DFT results

[HSE06@PBE] GeSi7C8 (space group P3m1): theoretical smallest direct gap = 4.315 eV
[r²SCAN+rVV10] Sn3ZnO4 (space group P4mm) (remark: doubtful): harmonic mean of the directional hole effective masses = 0.823 m₀
[PBEsol] ZrHf2Si3N8 (space group P1), biaxial ε∥ = -2%, (010) plane: harmonic mean of the directional hole effective masses = 1.472 m₀, strain energy per atom = 9.374 meV per atom, average in-plane stress (σxx + σyy)/2 (tensile > 0) = -6.670 GPa
[MACE-MPA-0 (machine-learned potential)] SnHfPb2O6 (space group Pmm2): lowest ω_opt(Γ) (< 0 if imaginary) = -61.96 1/cm
[r2SCAN] SrNbO3 (space group Imma) (remark: doubtful: it includes the strain energy of another functional's geometry): total energy with respect to the Pm-3m structure = -9.08 meV per atom
[PBE] WSe2, sheet: lowest ω_opt(Γ) (< 0 if imaginary) = 168.7 1/cm
[TPSS] NbHfN2 (space group P4/mmm): density of states within about 0.2 eV of the Fermi energy = 0.424 states/eV per atom
[PBE] YNbO4 (space group Cmmm) (remark: without LO-TO splitting): highest phonon wavenumber at q = 0 (without LO–TO splitting) = 763 1/cm; vs expt.: YNbO4 (M fergusonite (monoclinic), C2/c): highest zone-centre phonon = 815 cm⁻¹ (powder, Raman-active modes only, Raman spectroscopy)